Relaxed structures from a DFT study of Al on Si's site at the perfect screw dislocation in Si (Fd-3m)

They can include metastable forms and reference structures, such as a clean host or a free molecule. Learned potentials proposed many of the starting structures, and made any amorphous part.

The defect in the dipole's cell (AlSi575, net moment 1 μB), relaxed in r2SCAN:
576
Lattice="20.3435 -18.8596 1.9249 19.8426 18.8596 -1.9245 0 0 15.3992" pbc="T T T"
Si 28.892 9.813 -0.95
Si 13.282 8.967 -0.69
Si 26.657 9.072 -0.728
Si 13.278 6.611 -0.625
Si 15.502 9.774 -0.553
Si 24.411 13.009 -0.573
Si 17.762 5.878 -0.459
Si 24.439 5.927 -0.526
Si 19.972 9.041 -0.491
Si 22.194 9.846 -0.532
Si 15.502 12.133 -0.522
Si 22.187 12.204 -0.483
Si 19.981 6.684 -0.447
Si 17.72 12.936 -0.446
Si 17.79 3.523 -0.318
Si 17.699 15.292 -0.317
Si 19.911 16.107 -0.293
Si 13.569 -0.452 0.049
Si 15.734 0.365 -0.028
Si 39.059 0.389 0.005
Si 19.849 18.46 -0.048
Si 5.595 0.442 0.08
Si 28.797 0.524 0.288
Si 24.645 -3.503 0.397
Si 13.503 -2.812 0.36
Si 5.486 2.786 0.358
Si 34.556 3.487 0.371
Si 26.866 -2.697 0.537
Si 11.318 -3.703 0.644
Al 32.288 2.624 0.59
Si 7.718 3.509 0.608
Si 11.307 -6.022 0.72
Si 7.71 5.884 0.704
Si 29.142 -6.671 0.839
Si 30.019 6.66 0.861
Si 30.023 9.021 0.925
Si 9.055 -6.688 1.046
Si 9.924 9.016 0.971
Si 9.924 6.652 1.05
Si 31.357 -5.901 1.184
Si 27.765 5.999 1.181
Si 12.16 9.761 1.191
Si 25.547 9.849 1.244
Si 31.347 -3.526 1.274
Si 12.203 2.678 1.35
Si 27.755 3.679 1.256
Si 14.408 5.846 1.347
Si 25.545 12.213 1.303
Si 6.762 -2.664 1.379
Si 16.631 6.646 1.44
Si 23.324 6.708 1.41
Si 16.624 9.004 1.389
Si 23.318 9.065 1.376
Si 18.845 9.808 1.433
Si 14.377 12.915 1.388
Si 4.543 -3.487 1.5
Si 33.577 -2.792 1.523
Si 25.567 2.794 1.534
Si 14.424 3.487 1.493
Si 21.104 5.905 1.485
Si 18.837 12.164 1.474
Si 21.055 12.969 1.465
Si 10.284 -0.55 1.603
Si 18.915 2.737 1.64
Si 21.126 3.548 1.619
Si 21.027 15.323 1.603
Si 33.46 -0.436 1.781
Si 25.502 0.435 1.843
Si 23.337 -0.38 1.919
Si 2.196 0.418 1.905
Si 12.404 0.354 1.883
Si 18.988 0.386 1.905
Si 35.689 0.374 1.895
Si 16.781 -0.43 1.955
Si 6.675 -0.339 2.027
Si 19.157 -16.118 2.178
Si 21.368 -15.304 2.2
Si 21.279 -3.535 2.21
Si 16.831 -2.784 2.186
Si 21.347 -12.949 2.333
Si 19.092 -6.692 2.339
Si 21.309 -5.888 2.35
Si 14.619 -3.589 2.29
Si 23.49 -2.721 2.256
Si 35.669 2.72 2.257
Si 4.361 3.576 2.284
Si 16.889 -12.201 2.374
Si 23.565 -12.146 2.408
Si 16.885 -9.849 2.426
Si 23.565 -9.788 2.441
Si 19.103 -9.046 2.382
Si 14.631 -5.945 2.42
Si 14.68 -13.022 2.471
Si 25.789 -6.626 2.514
Si 10.153 -2.774 2.511
Si 12.414 -9.095 2.625
Si 25.785 -8.982 2.578
Si 12.417 -6.745 2.631
Si 28.038 -3.493 2.583
Si 31.082 3.514 2.616
Si 28.026 -5.861 2.702
Si 8.813 2.868 2.655
Si 31.136 5.863 2.74
Si 28.8 0.571 2.816
Si 8.709 0.562 2.93
Si 28.894 9.827 2.905
Si 7.934 -5.867 3.037
Si 11.058 5.849 3.043
Si 32.506 -6.748 3.106
Si 28.871 2.876 3.132
Si 26.663 9.073 3.149
Si 7.945 -3.498 3.155
Si 30.246 -2.767 3.221
Si 11.061 3.483 3.183
Si 13.283 6.635 3.231
Si 26.662 6.716 3.164
Si 13.276 8.997 3.166
Si 24.439 5.932 3.334
Si 15.502 9.782 3.297
Si 22.192 9.838 3.315
Si 15.495 12.14 3.326
Si 24.409 12.998 3.266
Si 34.709 -3.585 3.44
Si 17.756 5.869 3.388
Si 19.976 6.678 3.399
Si 19.97 9.034 3.355
Si 22.187 12.196 3.363
Si 17.714 12.944 3.404
Si 36.921 -2.779 3.545
Si 3.394 -2.717 3.482
Si 15.563 2.698 3.475
Si 17.779 3.513 3.527
Si 24.455 3.577 3.459
Si 17.691 15.302 3.535
Si 22.244 2.769 3.565
Si 19.903 16.11 3.561
Si 26.769 -0.338 3.716
Si 3.24 -0.377 3.82
Si 36.868 -0.422 3.771
Si 15.605 0.356 3.83
Si 22.291 0.418 3.832
Si 32.491 0.374 3.844
Si 39.078 0.389 3.829
Si 19.829 18.461 3.825
Si 13.38 -0.459 3.931
Si 20.101 -0.4 3.86
Si 5.406 0.437 3.898
Si 22.495 -16.092 4.099
Si 18.041 -15.342 4.145
Si 17.951 -3.567 4.127
Si 20.162 -2.752 4.105
Si 30.379 -0.543 4.134
Si 24.636 -3.486 4.243
Si 13.489 -2.804 4.208
Si 5.473 2.796 4.209
Si 34.507 3.489 4.24
Si 18.01 -12.984 4.277
Si 24.687 -12.93 4.335
Si 20.229 -12.176 4.268
Si 20.223 -9.818 4.309
Si 15.755 -6.725 4.334
Si 22.438 -6.655 4.3
Si 17.973 -5.922 4.258
Si 13.533 -12.248 4.436
Si 15.757 -9.082 4.366
Si 22.444 -9.014 4.352
Si 24.66 -5.848 4.395
Si 26.855 -2.664 4.361
Si 32.277 2.696 4.411
Si 26.91 -12.149 4.507
Si 13.539 -9.894 4.504
Si 26.91 -9.794 4.519
Si 11.258 -3.527 4.458
Si 7.657 3.685 4.494
Si 11.266 -5.902 4.555
Si 7.669 6.004 4.569
Si 29.146 -6.684 4.692
Si 30.011 6.677 4.712
Si 29.139 -9.043 4.766
Si 9.928 9.025 4.822
Si 30.014 9.031 4.782
Si 9.05 -6.669 4.904
Si 9.921 6.667 4.895
Si 31.398 -6.019 5.016
Si 27.799 5.892 5.049
Si 31.409 -3.699 5.087
Si 12.157 9.777 5.067
Si 25.531 9.872 5.092
Si 6.772 -2.696 5.199
Si 12.214 2.648 5.227
Si 27.783 3.517 5.157
Si 14.409 5.832 5.193
Si 16.626 9 5.235
Si 23.312 9.067 5.227
Si 25.53 12.226 5.157
Si 14.38 12.915 5.248
Si 4.551 -3.504 5.337
Si 14.433 3.469 5.346
Si 21.096 5.908 5.335
Si 16.631 6.64 5.289
Si 23.315 6.71 5.261
Si 18.848 9.807 5.28
Si 18.841 12.165 5.318
Si 21.062 12.972 5.311
Si 33.594 -2.807 5.369
Si 25.562 2.788 5.398
Si 21.039 15.329 5.447
Si 8.69 0.531 5.451
Si 18.906 2.738 5.486
Si 21.117 3.553 5.466
Si 6.571 -0.372 5.731
Si 33.659 -0.446 5.675
Si 18.968 0.386 5.731
Si 25.686 0.443 5.662
Si 16.778 -0.433 5.758
Si 23.462 -0.373 5.762
Si 2.194 0.416 5.803
Si 35.825 0.365 5.758
Si 12.3 0.323 5.877
Si 19.176 -16.121 6.028
Si 21.385 -15.312 6.05
Si 16.824 -2.783 6.027
Si 14.614 -3.593 6.135
Si 21.288 -3.528 6.064
Si 23.504 -2.715 6.115
Si 35.67 2.706 6.098
Si 4.361 3.575 6.141
Si 21.355 -12.955 6.181
Si 16.882 -12.211 6.225
Si 19.099 -9.048 6.234
Si 19.093 -6.692 6.192
Si 21.312 -5.885 6.202
Si 14.66 -13.014 6.327
Si 23.573 -12.152 6.258
Si 16.878 -9.853 6.277
Si 23.566 -9.796 6.29
Si 14.631 -5.947 6.261
Si 12.407 -9.089 6.447
Si 25.792 -9.014 6.422
Si 12.408 -6.732 6.433
Si 25.786 -6.652 6.358
Si 28.007 -3.5 6.404
Si 8.822 2.754 6.36
Si 28.01 -5.867 6.545
Si 10.164 -2.884 6.505
Si 31.122 3.482 6.451
Si 31.133 5.852 6.567
Si 30.358 -0.576 6.655
Si 10.266 -0.578 6.781
Si 28.887 9.824 6.757
Si 7.918 -5.863 6.896
Si 30.256 -2.884 6.929
Si 11.041 5.845 6.885
Si 32.501 -6.728 7.002
Si 7.916 -3.498 7.034
Si 11.029 3.478 7.004
Si 26.65 6.729 6.971
Si 13.283 8.964 7.008
Si 26.654 9.077 6.975
Si 28.912 2.76 7.089
Si 13.278 6.609 7.074
Si 15.503 9.77 7.144
Si 24.411 13.009 7.127
Si 17.762 5.878 7.241
Si 24.436 5.929 7.177
Si 19.972 9.041 7.208
Si 22.194 9.846 7.168
Si 15.504 12.127 7.173
Si 22.187 12.204 7.216
Si 34.706 -3.589 7.295
Si 3.414 -2.72 7.323
Si 15.58 2.707 7.334
Si 24.44 3.574 7.312
Si 19.981 6.685 7.253
Si 17.721 12.935 7.252
Si 36.917 -2.781 7.407
Si 22.231 2.768 7.41
Si 17.791 3.524 7.382
Si 17.701 15.291 7.382
Si 19.912 16.106 7.405
Si 32.395 0.325 7.553
Si 22.287 0.414 7.637
Si 13.57 -0.451 7.749
Si 3.371 -0.376 7.677
Si 20.08 -0.402 7.686
Si 26.663 -0.371 7.709
Si 36.869 -0.43 7.675
Si 15.734 0.365 7.672
Si 39.059 0.388 7.704
Si 19.851 18.458 7.65
Si 5.596 0.441 7.779
Si 22.494 -16.09 7.963
Si 18.039 -15.337 7.979
Si 17.942 -3.563 7.973
Si 20.153 -2.752 7.951
Si 28.783 0.533 7.987
Si 18.013 -12.983 8.124
Si 20.231 -12.177 8.113
Si 22.437 -6.662 8.149
Si 17.965 -5.92 8.107
Si 24.643 -3.504 8.096
Si 13.503 -2.81 8.06
Si 5.489 2.786 8.057
Si 34.525 3.47 8.085
Si 24.69 -12.929 8.195
Si 20.223 -9.822 8.156
Si 15.751 -9.081 8.216
Si 22.443 -9.018 8.199
Si 15.746 -6.724 8.184
Si 24.659 -5.862 8.242
Si 26.864 -2.696 8.238
Si 32.307 2.646 8.22
Si 13.523 -12.231 8.291
Si 11.319 -3.701 8.345
Si 7.72 3.509 8.307
Si 26.904 -12.129 8.405
Si 13.523 -9.866 8.352
Si 26.907 -9.779 8.397
Si 11.307 -6.02 8.42
Si 7.71 5.883 8.403
Si 29.142 -6.672 8.537
Si 29.143 -9.035 8.617
Si 30.016 6.669 8.558
Si 30.022 9.029 8.629
Si 9.925 6.651 8.749
Si 9.924 9.015 8.67
Si 9.053 -6.679 8.751
Si 31.358 -5.905 8.881
Si 27.764 6.003 8.882
Si 12.16 9.757 8.889
Si 25.545 9.852 8.947
Si 31.351 -3.53 8.973
Si 12.203 2.679 9.05
Si 27.752 3.683 8.958
Si 14.408 5.846 9.046
Si 25.544 12.216 9.004
Si 6.762 -2.664 9.078
Si 16.63 6.647 9.14
Si 23.324 6.71 9.112
Si 16.624 9.004 9.089
Si 23.317 9.067 9.077
Si 18.845 9.808 9.132
Si 14.381 12.903 9.084
Si 4.543 -3.487 9.2
Si 33.582 -2.805 9.222
Si 25.565 2.794 9.238
Si 14.424 3.487 9.193
Si 21.103 5.905 9.186
Si 18.837 12.164 9.174
Si 21.055 12.969 9.164
Si 10.285 -0.549 9.302
Si 18.913 2.737 9.342
Si 21.123 3.549 9.322
Si 21.027 15.323 9.303
Si 33.471 -0.46 9.501
Si 25.5 0.434 9.545
Si 23.335 -0.381 9.62
Si 2.197 0.417 9.603
Si 12.404 0.355 9.583
Si 18.988 0.387 9.606
Si 35.696 0.359 9.604
Si 16.781 -0.43 9.655
Si 6.675 -0.339 9.726
Si 19.156 -16.12 9.877
Si 21.368 -15.304 9.899
Si 21.277 -3.539 9.909
Si 16.831 -2.783 9.886
Si 21.347 -12.949 10.032
Si 19.087 -6.699 10.038
Si 21.305 -5.893 10.049
Si 14.619 -3.588 9.99
Si 23.487 -2.724 9.956
Si 35.656 2.703 9.963
Si 4.364 3.575 9.981
Si 16.881 -12.22 10.073
Si 23.565 -12.147 10.108
Si 16.874 -9.861 10.124
Si 23.564 -9.79 10.14
Si 19.096 -9.056 10.081
Si 14.632 -5.943 10.12
Si 14.657 -13.027 10.166
Si 25.788 -6.629 10.214
Si 10.153 -2.773 10.212
Si 12.414 -9.091 10.325
Si 25.784 -8.984 10.278
Si 12.417 -6.742 10.332
Si 28.036 -3.5 10.28
Si 31.156 3.474 10.253
Si 28.024 -5.867 10.401
Si 8.813 2.868 10.355
Si 31.155 5.84 10.409
Si 28.802 0.555 10.508
Si 8.709 0.562 10.63
Si 28.893 9.829 10.606
Si 7.933 -5.863 10.74
Si 11.058 5.85 10.743
Si 32.507 -6.753 10.803
Si 28.91 2.86 10.795
Si 7.945 -3.495 10.856
Si 30.244 -2.78 10.917
Si 11.06 3.483 10.883
Si 13.282 6.635 10.931
Si 26.666 6.716 10.868
Si 13.276 8.998 10.866
Si 26.663 9.073 10.851
Si 24.441 5.932 11.035
Si 15.502 9.782 10.998
Si 22.19 9.839 11.016
Si 15.495 12.139 11.028
Si 24.408 13 10.967
Si 34.715 -3.605 11.133
Si 17.755 5.871 11.088
Si 19.975 6.679 11.099
Si 19.968 9.035 11.056
Si 22.185 12.197 11.064
Si 17.714 12.942 11.106
Si 36.923 -2.785 11.245
Si 3.394 -2.717 11.182
Si 15.562 2.699 11.175
Si 17.777 3.514 11.228
Si 24.456 3.578 11.161
Si 17.691 15.299 11.237
Si 22.244 2.768 11.267
Si 19.903 16.11 11.261
Si 26.768 -0.343 11.416
Si 3.24 -0.377 11.519
Si 36.875 -0.431 11.479
Si 32.494 0.344 11.547
Si 15.605 0.357 11.53
Si 22.292 0.418 11.533
Si 39.082 0.385 11.529
Si 19.83 18.46 11.527
Si 13.38 -0.459 11.63
Si 20.102 -0.401 11.56
Si 5.405 0.437 11.598
Si 22.498 -16.092 11.795
Si 18.031 -15.345 11.836
Si 17.951 -3.568 11.826
Si 20.163 -2.752 11.805
Si 30.375 -0.564 11.831
Si 24.634 -3.489 11.942
Si 13.489 -2.803 11.908
Si 5.472 2.796 11.908
Si 18.006 -12.988 11.977
Si 24.687 -12.931 12.035
Si 20.226 -12.179 11.967
Si 20.219 -9.822 12.008
Si 15.755 -6.726 12.033
Si 22.436 -6.658 11.999
Si 17.973 -5.923 11.957
Si 34.521 3.482 11.952
Si 13.54 -12.245 12.138
Si 15.757 -9.084 12.066
Si 22.442 -9.017 12.051
Si 24.658 -5.851 12.095
Si 26.853 -2.671 12.059
Si 32.299 2.669 12.087
Si 26.91 -12.151 12.206
Si 13.539 -9.891 12.204
Si 26.909 -9.796 12.219
Si 11.258 -3.527 12.158
Si 7.657 3.685 12.194
Si 11.266 -5.902 12.256
Si 7.669 6.004 12.269
Si 29.143 -6.689 12.391
Si 30.026 6.652 12.399
Si 29.138 -9.046 12.465
Si 9.928 9.026 12.522
Si 30.022 9.015 12.47
Si 9.051 -6.667 12.605
Si 9.921 6.667 12.595
Si 31.397 -6.029 12.713
Si 27.811 5.88 12.747
Si 31.408 -3.712 12.784
Si 27.817 3.505 12.842
Si 12.157 9.777 12.768
Si 25.531 9.872 12.793
Si 6.771 -2.695 12.9
Si 12.213 2.649 12.928
Si 14.408 5.833 12.894
Si 16.625 9.001 12.937
Si 23.312 9.067 12.927
Si 25.53 12.226 12.856
Si 4.55 -3.503 13.038
Si 14.432 3.47 13.047
Si 21.096 5.908 13.034
Si 16.63 6.642 12.99
Si 23.315 6.71 12.961
Si 18.847 9.807 12.981
Si 18.841 12.165 13.02
Si 14.379 12.916 12.95
Si 21.061 12.973 13.012
Si 33.601 -2.833 13.055
Si 25.579 2.786 13.088
Si 21.038 15.33 13.148
Si 8.69 0.532 13.151
Si 18.906 2.738 13.185
Si 21.117 3.553 13.166
Si 33.67 -0.485 13.368
Si 6.57 -0.371 13.432
Si 18.968 0.386 13.431
Si 25.692 0.442 13.363
Si 16.778 -0.433 13.458
Si 23.465 -0.372 13.462
Si 2.194 0.416 13.503
Si 35.825 0.363 13.458
Si 12.3 0.323 13.577
Si 19.176 -16.124 13.718
Si 21.384 -15.314 13.741
Si 16.824 -2.783 13.726
Si 14.614 -3.593 13.834
Si 21.29 -3.528 13.763
Si 23.506 -2.714 13.815
Si 35.693 2.707 13.806
Si 4.358 3.574 13.839
Si 21.353 -12.958 13.88
Si 16.882 -12.213 13.927
Si 19.099 -9.049 13.934
Si 19.093 -6.692 13.892
Si 21.313 -5.884 13.902
Si 14.661 -13.02 14.03
Si 23.571 -12.156 13.957
Si 16.878 -9.855 13.977
Si 23.562 -9.801 13.989
Si 14.632 -5.948 13.961
Si 12.409 -9.091 14.148
Si 25.788 -9.021 14.122
Si 12.409 -6.733 14.133
Si 25.779 -6.661 14.057
Si 27.994 -3.521 14.102
Si 8.821 2.754 14.061
Si 31.108 3.474 14.077
Si 28.001 -5.881 14.244
Si 10.164 -2.884 14.204
Si 30.345 -0.624 14.346
Si 31.141 5.83 14.269
Si 10.266 -0.578 14.48
Si 7.918 -5.863 14.596
Si 30.236 -2.918 14.623
Si 11.041 5.846 14.586
Si 32.5 -6.727 14.704
Si 7.916 -3.497 14.734
Si 11.028 3.478 14.705
Si 26.655 6.723 14.667
Si 28.926 2.749 14.789
Si 34.705 -3.587 14.998
Si 3.413 -2.719 15.024
Si 15.58 2.707 15.033
Si 24.45 3.572 15.004
Si 36.916 -2.78 15.108
Si 22.237 2.768 15.106
Si 32.378 0.274 15.182
Si 22.289 0.415 15.336
Si 3.37 -0.375 15.378
Si 20.081 -0.401 15.385
Si 26.672 -0.37 15.409
Si 36.869 -0.429 15.375
Si 22.489 -16.09 15.66
Si 18.053 -15.338 15.67
Si 17.943 -3.562 15.672
Si 20.154 -2.751 15.65
Si 18.015 -12.983 15.825
Si 20.231 -12.176 15.812
Si 22.437 -6.661 15.849
Si 17.966 -5.918 15.806
Si 24.688 -12.929 15.895
Si 20.224 -9.821 15.856
Si 15.753 -9.081 15.917
Si 22.444 -9.017 15.898
Si 15.747 -6.724 15.883
Si 24.66 -5.862 15.942
Si 13.528 -12.237 15.995
Si 26.904 -12.129 16.105
Si 13.526 -9.872 16.052
Si 26.907 -9.779 16.097
Si 29.142 -9.035 16.318
